formula; symmetry; case; theory; result; expt.
face-centered cubic Ni; -; -; DFT (r2SCAN); "elongation of the equilibrium shape 1; flatness of the equilibrium shape 1; mean surface energy of the equilibrium shape 2.269 J/m²; formation energy of a 5 nm particle 0.191 eV per atom; sphericity of the equilibrium shape 0.93"; mean surface energy = 1.94 J/m² (at melting point, in vacuum, zero creep)
YSc7Hf16N16; Fmmm; no spin; DFT (r2SCAN); volume 14.2 Å³ per atom; -
(112)-oriented La3Ni4Ga7 surface; C2/m; spin polarisation off; r²SCAN+rVV10; surface energy 1.22 J/m²; -
(001)-oriented Pt6Si5 surface; P2_1/m; -; RPBE; surface energy 1.19 J/m²; -
AcTiO3; Pm-3m; -; DFT (r2SCAN); bulk modulus 184 GPa; -
beta-Ga2O3; C2/m; start: r²SCAN; GW (G₀W₀@r²SCAN); theoretical band gap 4.78 eV; band gap = 4.6 eV (β)
PtGe4; Ccce; (010) surface; RPBE; adsorption energy of H by RPBE 0.09 eV; -
(103)-oriented LaMg5Ga2 surface; Immm; -; r²SCAN+rVV10; surface energy 0.98 J/m²; -
PrCu4Al8; I4/mmm; -; DFT (r2SCAN); volume 15.3 Å³ per atom; -
Mo5B6; Cmmm; -; DFT (r2SCAN); magnetic moment 0.00 μB per atom; -
MgZr3Zn4; Im-3m; -; DFT (r2SCAN); magnetic moment 0.00 μB per atom; -
Hg2BeTe3; Cc; -; r²SCAN+rVV10; bulk modulus 48 GPa; -
PbZrO4; P2/c; -; G0W0 with spin-orbit coupling; theoretical band gap 3.39 eV; -
Ti5Sb3; P6_3/mcm; -; r²SCAN+rVV10; "largest atomic moment 0.47 μB; magnetisation 0.13 T; size of the spin polarisation at Fermi level 26 %; lead of parallel spins over the best other order 4 meV per magnetic atom"; -
Pd3Se4; Fd-3m; -; DFT (r2SCAN); formation energy -0.33 eV per atom; -
wurtzite-stannite Cu2HgGeS4; Pmn21; interstitial H; the study of a defect (r²SCAN, against HSE06's band edges); defect's formation energy in mid-gap, under the growth that favours it 1.38 eV; -